Calculations on an O atom (bonded to 3 In and 1 Zn; 3.60 Å from the defect) at an O vacancy (charge 0; the missing O was bonded to 2 Ga and 1 Zn; nearest metals Ga at 1.5 Å, Ga at 1.7 Å, Zn at 2.1 Å, Ga at 3.2 Å and In at 3.5 Å) in amorphous In-Ga-Zn oxide (In:Ga:Zn = 10:1:1) with r²SCAN (remark: not checked against measurements; a learned potential made the glass; it may ionize in a larger cell; with the core hole its sign may differ) yield an initial-state O 1s core-level shift (CLS) from the mean O binding energy in the defect-free film of 0.40 eV and an O 1s binding energy shift without final-state effects, relative to the same atom in the absence of the defect of 0.00 eV.

Calculations on Al(CH3)3F* → Al(CH3)3* + F* on Al/Ru-terminated RuAl(110) with harmonic transition-state theory on r²SCAN+rVV10//rev-vdW-DF2 (remark: the same calculation in rev-vdW-DF2 missed its lab check on barriers; only an estimate, as no saddle converged; the slab's lower magnetic state isn't used) yield a log10 kb (s⁻¹ per site, unit coverages) at 300 °C of 9.2.

Calculations on substitutional Al on the Zn site in zinc telluride (charge +1, defect conc. 1E20 cm-3, w/o free-carrier scattering) with r²SCAN + T-matrix and Boltzmann transport (remark: this method missed its lab check on dopants that give free carriers) yield an avg. phonon-defect scattering rate (ΔM only, f = 0.5 THz) of 0.0081 ns⁻¹, an avg. phonon-defect scattering rate (ΔM only, f = 1 THz) of 0.20 ns⁻¹, an avg. phonon-defect scattering rate (ΔM only, f = 1.5 THz) of 2.5 ns⁻¹ and an avg. phonon-defect scattering rate (ΔM only, f = 2 THz) of 10 ns⁻¹.

With PBE0-D3(BJ)//ωB97X-D3(BJ), we obtain for the product complex of the gas-phase abstraction Ru(C2H5)Cp(CO)2 + F → Ru(CH3CH)Cp(CO)2 + HF (spin multiplicity 2) (remark: not checked against measurements) a ΔH(298 K) relative to separated reactants of -201.3 kJ mol⁻¹.

With r²SCAN-D4//ωB97X-D3(BJ), we obtain for the reactant complex of the gas-phase ligand exchange SiH2(OCH3)2 + BH3 → SiH3OCH3 + BH2OCH3 (singlet) (remark: not checked against measurements) a ΔH(298 K) relative to separated reactants of -78.1 kJ mol⁻¹.

Calculations on an O atom (bonded to 1 In and 2 Ga at 1.84 to 2.10 Å) in a-InGaO (In:Ga = 1:1) (pristine, quenched model 7) with LAK on r²SCAN geometries (remark: such values missed their lab check; a learned potential made the glass) yield a ¹⁷O C_Q of 4.40 MHz.

Calculations on the reaction O-H* + Sn(OMe)4 → O-Sn(OMe)3* + MeOH (first ligand exchange) on hydroxylated rutile SnO2(110), with 4.7 terminal OH and 4.7 bridging OH per nm² (1.29 nm² cell) with ωB97M-V//r²SCAN+rVV10 (remark: r2SCAN+rVV10 missed its lab check on barriers; a barrierless path may exist; a lower path may exist; other bonds change too; sensitive to the slab's thickness) yield a forward reaction barrier from the adsorbed state of 0.45 eV, a transition-state energy relative to the separated reactants of -1.48 eV, an Ea,rev (from adsorbed products) of 0.02 eV and an Ea,overall incl. desorption (largest energy increase from any state to a later one) of 1.05 eV.

With LAK on r²SCAN geometries, we obtain for an O atom (bonded to 2 Ga and 1 Zn; 2.83 Å from the defect) at interstitial H (charge -1; as a hydroxyl; nearest metals Ga at 2.4 Å, Zn at 2.7 Å, Ga at 2.8 Å, Ga at 3.0 Å and Ga at 3.0 Å) in a-GaZnO (Ga:Zn = 2:1) (remark: such values missed their lab check; a learned potential made the glass; metals trap two of the electrons) a ¹⁷O C_Q of 5.29 MHz.

With PW6B95-D3(BJ)//ωB97X-D3(BJ), we obtain for the abstraction BBr3(g) + GeH3(g) → BBr2(g) + GeH3Br(g) (remark: the same calculation in ωB97M-V missed its lab check on activation energies; the saddle lies below the separated products) an enthalpy barrier at 298 K with respect to the free reactants on the doublet potential energy surface of 54.8 kJ mol⁻¹.

Calculations on the band of the rock of CH3 bonded to Si (mixed with the antisymmetric Si-C stretch of CH3 bonded to Si; the 3rd highest in wavenumber of 3 such; 2 modes per cell) at the reacting site after the step S-H* + SiMe3(NMe2) → S-SiMe3* + HNMe2 on zinc-blende ZnS(110), with one H2S for each top Zn, a third of them split into SH and H (1.2 nm² cell) with rev-vdW-DF2 (remark: the product may have lower forms) yield a harmonic vibrational frequency (intensity-weighted average) of 678 1/cm.

Calculations on a Te vacancy in cadmium telluride (M_tot = 1 μ_B at q = +1, M_tot = 0 μ_B at q = 0) with r²SCAN (remark: one charge is never the lowest (negative U); one vibration describes it poorly; from an extrapolated curve; such barriers missed their lab check, and real ones can be far lower) yield a classical barrier for hole capture at charge state 0 (configuration-coordinate diagram) of 0.07 eV.

Calculations on the polar Pca2₁ phase of Hf0.5Zr0.5O2 with 6.25 cat.% Tb and compensating vacancies on 1.56% of O sites (σ = 0, Hf15Zr15Tb2O63 SQS (one configuration), monodomain, direction 1 = longest axis, direction 3 = +P defined from the fluorite structure) with r²SCAN+rVV10 (remark: not checked against measurements) yield a C44 of 87 GPa, a C55 of 82 GPa and a C66 of 118 GPa.

Calculations on a Pt substitutional adjacent to a lattice vacancy in tungsten (in the most stable geometry along its diffusion pathway) with RPBE (remark: the same calculation in PBEsol missed its lab check) yield an Ω_rel of -6.4 Å3.

With RPBE on rescaled r²SCAN geometries, we obtain for interstitial B in ZrSi2 [Cmcm] (most stable site, B takes a site of Si and pushes that atom out, B next to 3 Si, host Si displaced off the lattice sites, B taken from α-rhombohedral B) (remark: not checked against measurements) a heat of solution without zero-point correction of 2.36 eV.

Calculations on the reaction SiH3Cl* → SiH2Cl* + H* on Si-terminated MnP-type RhSi(011) (axes b < a < c) precovered with 15.2 F per nm² (1.58 nm² cell) with rev-vdW-DF2 (remark: this method missed its lab check on clean surfaces' barriers; the surface itself rearranges; the layer rearranges into a lower form than its reference; an adsorbed state may be short-lived; the layer has a lower arrangement that the search missed; counts from the reactant's rearranged layer; the top may be too high, as its layer is in a higher form than the reactant's; may include a further rebuilding of the surface; the layer is metastable; a lower path, on which other bonds change too, may exist; only an estimate, as no saddle converged; a reactant or product has no intact minimum) yield an energy barrier for the surface reaction from the adsorbed initial state of 1.88 eV.

Calculations on Sb on Se's site in free-standing monolayer GaSe with HSE06 (remark: such values missed their lab check) yield a (+1/0) defect level above the top of the valence band of 0.42 eV, a (+1/0) defect level below the bottom of the conduction band of 2.43 eV, a CTL (+1/0) w.r.t. vacuum of -5.89 eV, a (0/-1) defect level above the top of the valence band of 1.10 eV, a (0/-1) defect level below the bottom of the conduction band of 1.74 eV and a CTL (0/-1) w.r.t. vacuum of -5.21 eV.